r2SCAN+U predicts that V₂Si₄O₁₃ [C2, No. 5] (element: Li) has an average binding energy of interstitial Li of 3.36 eV, an average open-circuit voltage (OCV) for Li insertion of 3.36 V, a relative volume change on filling with lithium of -2.3 %, a lithium uptake in atoms per formula unit of 1 and an energy of the Li-filled structure relative to competing phases of 67 meV per atom.